Calculated properties

[PBEsol ΔSCF on r²SCAN+rVV10 geometries] adsorbate-free Ge(100) with buckled Ge-Ge dimers in a p(2×2) arrangement, C atom (bonded to 3 H and C; one of 4 alike) of intact adsorbed Si(OEt)4, coverage = 0.78/nm2 (remark: not checked against measurements): core-level C 1s binding-energy shift (relative to C bonded to 3 H and C in gaseous Si(OEt)4) = -0.59 eV
[HSE06 ΔSCF on r²SCAN+rVV10 geometries] (0001) surface of β-Si3N4 with NH2 and NH coverages of 6.0 and 6.0 nm⁻², C atom (in C12H29N3Ta; bonded to N and 3 C) of the adsorbed product of the step N-H* + Ta(NtBu)(NEt2)3 → N-Ta(NtBu)(NEt2)2* + HNEt2, coverage = 0.67/nm2 (remark: not checked against measurements; the product may have lower forms): core-level C 1s binding-energy shift (relative to C bonded to N and 3 C in gaseous Ta(NtBu)(NEt2)3) = -0.69 eV
[PBEsol ΔSCF on r²SCAN+rVV10 geometries] bare Co(0001), C atom (bonded to N and 2 C) of intact adsorbed benzotriazole, coverage 1.19 per nm² (remark: not checked against measurements): core-level C 1s binding-energy shift (relative to C bonded to N and 2 C in gaseous benzotriazole, 1.36, 1.39 and 1.41 Å from its heavy neighbours, after adding the adsorbate-free surface's work function) = -0.88 eV
[CCSD(T) with a fixed core hole on r²SCAN+rVV10 geometries] gaseous ethanethiol (EtSH), C atom (bonded to 2 H, C and S), single molecule in vacuum: core-level C 1s binding-energy shift (relative to C bonded to 4 H in gaseous CH4) = 0.58 eV